Calculated properties

| Formula | Space group | System | Method | Remark | Result |
|---|---|---|---|---|---|
| YAG (Y3Al5O12) | Ia-3d | vanadium (V, which isn't a vacancy) on Al's site, on the 16a site with 6 O neighbours at a mean 1.92 Å | DD-RSH-CAM | this method missed its lab check | q_max (stable charge states) 2 e |
| a-In2O3 | - | O atom (bonded to 3 In; 3.01 Å from the defect) at an O vacancy (charge +2; the missing O was bonded to 3 In; nearest metals In at 2.2 Å, In at 2.4 Å, In at 2.6 Å, In at 3.0 Å and In at 3.4 Å) | LAK on r2SCAN geometries | such values missed their lab check; a learned potential made the glass | NQCC C_Q for ¹⁷O 4.79 MHz |
| clean m-HfO2(001) | - | surface Hf atom (bonded to 4 O, and to F of the adsorbate; 0.9 Å below the adsorbate-free surface's top heavy atom) beside intact adsorbed BF3, surface coverage 0.95 nm⁻² | r2SCAN+rVV10 | the surface is metastable, as it has a lower form; partly dissociated, with a bond stretched by over 18%; at best metastable, as a reacted form is lower; a bond of the surface opens | shortest Hf–O bond length 1.90 Å; maximum Hf–O bond length 2.13 Å; interatomic distance of the Hf-F bond (substrate to adsorbate) 2.08 Å |
| CH2N(ads) → HCN(ads) + H(ads) on RuAl(110) with mixed Al/Ru termination | - | - | r2SCAN+rVV10//rev-vdW-DF2 | the same calculation in rev-vdW-DF2 missed its lab check; the slab's lower magnetic state isn't used | forward activation barrier from the adsorbed reactant 0.70 eV |